Simulation summary

We ran PET-OMat-S+D3(BJ) (machine-learned potential) on VNO5 (No. 129) and found that its elastic modulus C44 is 16.04 GPa and its Voigt-Reuss-Hill Poisson ratio ν_VRH is 0.292. When Zn2Ni3Y (No. 191) is calculated with MACE-MPA-0 (machine-learned potential), the elastic modulus C44 is 56.96 GPa, the Voigt-Reuss-Hill Poisson ratio ν_VRH is 0.273, the longitudinal sound velocity vl (polycrystalline) is 4.968 km s⁻¹, the transverse sound velocity vt of the polycrystalline aggregate is 2.777 km s⁻¹ and the Debye temperature derived from elastic moduli is 374.7 K. When GaSnCu2P4 (No. 82) is calculated with MACE-MPA-0 (machine-learned potential), the elastic modulus C44 is 26.27 GPa and the Voigt-Reuss-Hill Poisson ratio ν_VRH is 0.368. We ran PBEsol+D4 on CuMgO2 (No. 123) and found that its elastic modulus C44 is -6.41 GPa. We ran SevenNet-0 (machine-learned potential) on Ti2NiAu (P4mm) and found that its elastic modulus C44 is 40.09 GPa, its Voigt-Reuss-Hill Poisson ratio ν_VRH is 0.419, its longitudinal sound velocity vl (polycrystalline) is 4.291 km s⁻¹, its transverse sound velocity vt of the polycrystalline aggregate is 1.599 km s⁻¹ and its Debye temperature derived from elastic moduli is 217.8 K. We ran SevenNet-l3i5 (machine-learned potential) on La2CaTe3 (No. 164) and found that its elastic modulus C44 is 26.45 GPa, its Voigt-Reuss-Hill Poisson ratio ν_VRH is 0.336, its longitudinal sound velocity vl (polycrystalline) is 3.131 km s⁻¹, its transverse sound velocity vt of the polycrystalline aggregate is 1.555 km s⁻¹ and its Debye temperature derived from elastic moduli is 160.5 K. We ran MACE-MPA-0 (machine-learned potential) on HfCu4ZnAl2 (P4/mmm) and found that its elastic modulus C44 is 78.14 GPa, its Voigt-Reuss-Hill Poisson ratio ν_VRH is 0.329, its longitudinal sound velocity vl (polycrystalline) is 4.948 km s⁻¹, its transverse sound velocity vt of the polycrystalline aggregate is 2.498 km s⁻¹ and its Debye temperature derived from elastic moduli is 344.2 K. We ran MACE-MPA-0 (machine-learned potential) on Zn5S3SeTe (No. 160) and found that its elastic modulus C44 is 20.80 GPa, its Voigt-Reuss-Hill Poisson ratio ν_VRH is 0.310, its longitudinal sound velocity vl (polycrystalline) is 4.404 km s⁻¹, its transverse sound velocity vt of the polycrystalline aggregate is 2.310 km s⁻¹ and its Debye temperature derived from elastic moduli is 272.0 K.